DFT results

When the reaction vtms* → Si(CH3)3* + CH2CH* on Al-terminated θ-CuAl2(001) (vtms: vinyltrimethylsilane, SiC5H12) is calculated with optB88-vdW//rev-vdW-DF2 (remark: not checked against measurements), the ΔE$_{r}$ (each adsorbed species calculated separately) is -0.07 eV. When Fe$_\text{Ir}$ in Ir (Fm$\bar{3}$m) is calculated with RPBE, the local magnetic moment of the Fe defect atom, positive when parallel to the cell's total moment is 2.75 μ_B. We ran RPBE + transition-state theory with a kT/h prefactor on an As dangling bond (back-bonded to two Ga and one Al) near the Al$_{2}$O$_{3}$/As-terminated GaAs(001) interface (1.0 Å into the GaAs from interface 2, the lower As-terminated (001) face of GaAs against Al2O3, total charge 0, reaction: among the atoms of As• + HF, a step that breaks As-H and Al-F and forms As-H and Al-F) (remark: one path at one site in one model; a more direct path may be much lower; an end point may not be fully relaxed; more than one step, with one saddle converged; not checked against measurements) and found that its log10(k$_{forward}$ [s⁻¹]), ZPE included, at 125 °C is -11.1, its log10(k$_{forward}$ [s⁻¹]), ZPE included, at 400 °C is -1.1, its base-10 logarithm of the reverse rate constant (s⁻¹) including zero-point energy at 125 °C is 1.9 and its base-10 logarithm of the reverse rate constant (s⁻¹) including zero-point energy at 400 °C is 6.6. When the gas-phase dissociative ionization e⁻ + CH3CHFCH3 → CH3CHFCH2 + H⁺ + 2 e⁻ (parent molecule: 2-fluoropropane) is calculated with r2SCAN-D4//ωB97X-D3(BJ), the 0 K thermochemical limit for the reaction is 17.75 eV. When single Re atom on freestanding pristine monolayer InSe (at the transition state for passing through) is calculated with r2SCAN+rVV10 (remark: the spin state depends on the k-mesh), the Hirshfeld-partitioned spin magnetization on Re is 4.98 μ_B and the spin moment of the whole cell (N↑ − N↓) is 5 μ_B. When HfO$_{2}$, polar orthorhombic phase (Pca21) (stress-free) is calculated with DFT-r2SCAN, the a is 5.247 Å, the cell length b is 5.030 Å and the lattice constant c is 5.059 Å. When gaseous InH(NH2)2 (name: diamidohydridoindium) is calculated with ωB97M-V//ωB97X-D3(BJ), the E(cation, optimized) − E(cation, neutral geometry) is -0.52 eV. We ran r2SCAN+rVV10//rev-vdW-DF2 on the reaction CH3C(O)CHC(O)CH2O* → CH3C(O)CHC(CH2)O* + O* on Cu(111) (remark: the same calculation in rev-vdW-DF2 missed its lab check) and found that its forward barrier E$_{a}$,fwd, referenced to the adsorbed reactant is 1.01 eV. We ran r2SCAN+rVV10 on the reaction Si-O + CH3OH → Si-OCH3 + H-O of one molecule with one Si-O bond in organosilicate glass (SiCOH) with two methyl groups to three Si (modelled as Si27C18O45H54) (at one 1.62 Å bond picked as typical, with the attacked Si bonded to 4 O, and the leaving O to 2 Si at an angle of 139° to the bond) (remark: this method missed its lab check on reaction energies; the glass is a bond-switching model) and found that its reaction energy relative to the gas-phase molecule and the pristine glass (negative = exothermic) is 0.01 eV. We ran RPBE//r2SCAN+rVV10 on the reaction Mg* + 2 F* + 2 HCl(g) → Mg vacancy + MgCl2(g) + 2 HF(g) at a top Mg atom (originally bonded to 5 F) on MgF2(110) (1.58 nm² cell) (remark: r2SCAN+rVV10 missed its lab check on which materials etch) and found that its overall energy of reaction per atom etched is 4.03 eV. When step B, running along a close-packed row and exposing a triangular microfacet, on the nitrogen-terminated (111) surface of NTi (Fm$\bar{3}$m) (unreconstructed, one layer high, from the vicinal (221) surface with terraces 8.6 Å wide, lowest-energy edge termination in PBEsol at midway chemical potentials, whose least coordinated atom is N with 3 neighbours, with 0.67 fewer N atoms per period than the crystal and its terraces would have) is calculated with RPBE on rescaled PBEsol geometries (remark: the same calculation in r2SCAN+rVV10 missed its lab check; the unreconstructed terrace may be unstable against steps), the step formation energy per period at chemical potentials midway between the elemental limits is -475 meV, the step energy per unit length at chemical potentials midway between the pure-element limits is -157.0 meV/Å, the E$_{step}$ per period (Ti-rich, μ_Ti = μ of pure Ti) is -1498 meV and the E$_{step}$ per period (N-rich, μ_N = μ of pure N) is 548 meV. We ran DFT-r2SCAN on a Ga atom (bonded to 4 O; to 5 O without the defect; 2.38 Å from the defect) at an O vacancy holding two H (charge +2; as one H on metal and a hydroxyl; the missing O was bonded to 1 In, 2 Ga and 1 Zn; nearest metals Zn at 1.8 Å, In at 2.0 Å, Ga at 2.4 Å, Ga at 2.8 Å and Ga at 3.2 Å) in amorphous oxide with a metal composition of In:Ga:Zn = 1:2:1 (remark: not checked against measurements; a learned potential made the glass; includes a lasting rearrangement of the glass; without the cell's charged background, about 0.2 eV higher per unit of positive charge; with the core hole its sign may differ) and found that its initial-state Ga 1s binding energy relative to the average for gallium in the defect-free film is 0.12 eV and its initial-state ΔBE(Ga 1s) vs. the same atom without the defect is 0.20 eV. We ran r2SCAN+rVV10 on atomic Cl adsorbed on Si(100)-(2×1), with one Cl on each dimer atom (coverage 0.85 per nm²) (remark: a bond of the surface opens) and found that its shortest bond from adsorbate Cl to surface Si is 2.06 Å. We ran r2SCAN ΔSCF on r2SCAN+rVV10 geometries on a C atom (bonded to 3 H and Al) of intact adsorbed AlMeCl2 on hydroxyl-terminated α-Al$_{2}$O$_{3}$(0001) at a bridging OH coverage of 15.3 nm⁻² (coverage 0.73 per nm²) (remark: not checked against measurements) and found that its core-level C 1s binding-energy shift (relative to C bonded to 3 H and Al in gaseous AlMeCl2) is -2.60 eV, its initial-state part of the C 1s shift (relative to C bonded to 3 H and Al in gaseous AlMeCl2) is -1.69 eV and its final-state (screening) part of the C 1s shift (relative to C bonded to 3 H and Al in gaseous AlMeCl2) is -0.91 eV. When the reaction MoCl5 → MoCl4* + Cl* at a full inhibitor layer of benzenethiol (bound by PhSH → C6H5* + S* + ½ H2; 2.0 per nm²), less one molecule per cell, on clean tungsten (110) surface (1.48 nm² cell) is calculated with r2SCAN+rVV10 (remark: not checked against measurements), the ΔE$_{r}$ for forming the adsorbed products from the non-interacting reactants is -6.26 eV. We ran detailed balance with unit sticking on optB88-vdW//rev-vdW-DF2 on SiH$_{3}$OH surface species on a Mo$_{5}$Si$_{3}$(110) slab with silicon termination (remark: the same calculation in rev-vdW-DF2 missed its lab check on binding energies) and found that its common logarithm of the desorption rate coefficient k$_{des}$ in s⁻¹ at 200 °C is 4.2, its common logarithm of the desorption rate coefficient k$_{des}$ in s⁻¹ at 300 °C is 6.4 and its common logarithm of the desorption rate coefficient k$_{des}$ in s⁻¹ at 400 °C is 7.9. When anatase TiO2 with 1 Be for Ti and 2 Sb for Ti in 8 formula units (lowest arrangement found, stress-free, space group P1) is calculated with DD-PBE0 on r2SCAN+rVV10 geometries (remark: not checked against measurements), the theoretical energy gap is 4.02 eV. When gaseous Si(GeH3)F3⁺ (doublet, cation of: trifluoro(germyl)silane) is calculated with ωB97X-D3(BJ), the q$_{Hirshfeld}$(Si) is 0.74 e, the Hirshfeld charge on the germyl ligand is 0.58 e, the Hirshfeld partial charge on each fluorine atom is -0.11 e, the Hirshfeld spin population ρ$_{spin}$(Si) is 0.35, the Hirshfeld spin population on the germyl ligand is 0.48 and the Hirshfeld spin density on each fluorine atom is 0.06. When wurtzite GaN in which Mg replaces 8.33% of the cations and O replaces 8.33% of the anions (stress-free, one quasi-random Ga44Mg4N44O4 cell) is calculated with DFT (LDA) (remark: not checked against measurements), the open-circuit longitudinal sound velocity along the c axis is 7.98 km/s. When PbSe$_{2}$Ta (P$\bar{6}$m2) (r2SCAN structure) is calculated with DFT-PBEsol (remark: the lattice has imaginary phonons at 295 K in one or more functionals), the areal ballistic conductance for transport normal to the (0001) plane is 0.160 ×10¹⁵ S/m², the areal ballistic conductance for transport normal to the (10$\bar{1}$0) plane is 0.448 ×10¹⁵ S/m², the areal ballistic conductance for transport normal to the (11$\bar{2}$0) plane is 0.431 ×10¹⁵ S/m² and the areal ballistic conductance for transport normal to the (10$\bar{1}$1) plane is 0.444 ×10¹⁵ S/m². When a C dangling bond (backed by three C, a C on a Si site of the top layer) with N in place of the C near the interface of SiO2 on the polar faces of 4H-SiC (model 4) (1.1 Å into the 4H-SiC from interface 1, the Si face, (0001), of 4H-SiC against SiO2) is calculated with HISS (remark: one site in one model; one charge is only metastable; the same calculation in HSE06 missed its lab check), the Fermi level above the 4H-SiC VBM at which charge states +2 and +1 have equal formation energy is -0.42 eV, the Fermi level above the 4H-SiC VBM at which charge states 0 and -1 have equal formation energy is 3.68 eV and the Fermi level above the 4H-SiC VBM at which charge states -1 and -2 have equal formation energy is 3.90 eV. We ran scalar-relativistic r2SCAN on the indium–lead neutral-atom pair in isolation (lowest electronic state found, relative to the separate atoms) (remark: not checked against measurements; lacks spin-orbit coupling, which matters here) and found that its V(r = 2 Å) is 3.691 eV, its V(r = 2.2 Å) is 0.551 eV, its V(r = 2.4 Å) is -1.117 eV and its V(r = 2.6 Å) is -1.837 eV. When the zirconium–indium neutral-atom pair in isolation (lowest electronic state found, the interaction energy over the bare nuclei's repulsion) is calculated with scalar-relativistic r2SCAN (remark: not checked against measurements), the Coulomb screening function at an internuclear distance of 0.3 Å is 0.122, the Coulomb screening function at an internuclear distance of 0.35 Å is 0.0977, the Coulomb screening function at an internuclear distance of 0.4 Å is 0.0771, the Coulomb screening function at an internuclear distance of 0.45 Å is 0.0616, the Coulomb screening function at an internuclear distance of 0.5 Å is 0.0503 and the Coulomb screening function at an internuclear distance of 0.6 Å is 0.0348. When AgScSn (P$\bar{6}$2m) (r2SCAN structure) is calculated with HSE06 + Boltzmann transport with a constant relaxation time (remark: the same calculation in r2SCAN missed its lab check on Hall coefficients for a constant mean free path; so anisotropic that a polycrystal's value can lie far from the mean), the ordinary Hall coefficient R$_{0}$ at 295 K in a weak field parallel to a (negative for electron-like carriers) is -15.3 ×10⁻¹⁰ m³/C, the low-field ordinary R$_{H}$ (295 K, H ∥ c) is 72.3 ×10⁻¹⁰ m³/C and the direction-averaged ordinary low-field Hall coefficient R$_{H}$ at 295 K (negative for electrons) is 13.9 ×10⁻¹⁰ m³/C.